Calculated properties

Formula & Symmetry & Case & Theory & Net spin on the atom (in its Voronoi cell) [electrons] \\
\hline
4H-carborundum & P6$_3$mc & Pd on the Si site ($\mathrm{Pd_{Si}}$), 4H polytype, charge +1, spin 1/2, on the hexagonal site of Si, about C3v symmetry, nucleus: Pd with 4 C at 2.02 to 2.09 Å, part of the defect, 2.09 Å from the atom with the most spin & DD-PBE0 on HSE06 geometries & 0.258 \\